Simulation summary

Formula; Space group; Case; Method; eQV_zz/h (⁶⁷Zn) [MHz]; Site spin magnetisation (Voronoi-cell integration) [electrons]
wurtzite ZnO; P63mc; Sn on Zn's site next to a vacancy of Zn, charge +2, spin 1, about Cs symmetry, nucleus: Zn with 4 O at 1.94 to 2.02 Å, 2.02 Å from the atom with the most spin, mean of 2 alike; DD-PBE0 on HSE06 geometries; 18.5; 0.008